| formula | symmetry | method | mean Zn-site bond distance (CN = 4) [Å] |
|---|---|---|---|
| Cu2ZnGeS2Se2 | #5 | DFT-HSE06 | 2.429 |
| Cu2ZnSnSTe3 | Cm | DFT-r2SCAN | 2.589 |